Simulation summary

In-Ga-Zn oxide (amorphous, 1:1:2 metal atomic ratio), O atom (bonded to 1 In, 1 Ga and 2 Zn; 3.44 Å from the defect) at interstitial H (charge +1; as a hydroxyl; nearest metals Zn at 2.5 Å, Zn at 2.5 Å, In at 2.7 Å, In at 2.7 Å and In at 2.7 Å) by r²SCAN (remark: such values missed their lab check; a learned potential made the glass; includes a lasting rearrangement of the glass) => oxygen-17 quadrupolar coupling C_Q 3.71 MHz, electric field gradient asymmetry parameter 0.55